{"formula": "NiV₃Ti₂", "sg": "R3̄m, no. 166", "xc": "MACE-MPA-0 (machine-learned potential)", "remark": "without LO-TO splitting", "ω_max(Γ) [cm-1]": 242}
{"formula": "Ga₅N₃Sb₂", "sg": "R3m, no. 160", "xc": "r2SCAN meta-GGA", "remark": "without LO-TO splitting", "ω_max(Γ) [cm-1]": 706}
{"formula": "Zr2WSi6", "sg": "C222", "xc": "PET-OMat-S (machine-learned potential)", "remark": "without LO-TO splitting", "ω_max(Γ) [cm-1]": 386}
{"formula": "HfMo", "sg": "Cmme", "xc": "DFT (PBEsol)", "remark": "without LO-TO splitting", "ω_max(Γ) [cm-1]": 229}
{"formula": "TiV2Ga3", "sg": "Cmmm", "case": "+1.2% uniaxial strain along [010]", "xc": "r2SCAN meta-GGA", "remark": "without LO-TO splitting", "ω_max(Γ) [cm-1]": 318}
{"formula": "MgCd₂SeTe₂", "sg": "C2, no. 5", "xc": "PET-OMAD-S (machine-learned potential)", "remark": "without LO-TO splitting", "ω_max(Γ) [cm-1]": 275}
{"formula": "CdK₂Rb₂Sb₂", "sg": "R3̄m, no. 166", "xc": "DFT (PBEsol)", "remark": "without LO-TO splitting", "ω_max(Γ) [cm-1]": 216}
{"formula": "Ba2TiS2Se2", "sg": "I4/mmm", "xc": "PET-OMat-S (machine-learned potential)", "remark": "without LO-TO splitting", "ω_max(Γ) [cm-1]": 269}